Calculated properties

BaAgAsSe3 (P21/m) / DFT (PBEsol) / computed minimum vertical band gap: 0.458 eV
roquesite (copper indium sulfide), (001)-plane biaxial strain: +1% / evGW0@r2SCAN / computed minimum vertical band gap: 0.481 eV [observed: unstrained CuInS2 (chalcopyrite, I-42d): band gap = 1.5 eV]
MgBi2Te4 (R-3m), shear strain of +2.4% between the [0001] and [1-100] directions / DD-r2SCANH / computed minimum vertical band gap: 1.238 eV
NaS (P-1) / r2SCAN meta-GGA / computed minimum vertical band gap: 2.127 eV